According to N12, a two-dimensional crystal of Sn2NiF6 (remark: doubtful) has a calculated widest gap near the Fermi level of 2.709 eV.

At the HSE level, a neutral native Se interstitial (Se_i) in Be2Zn3SSe4 [I-4m2, no. 119] (50-atom supercell, referenced to the pure elements) shows a formation energy of 2.01 eV.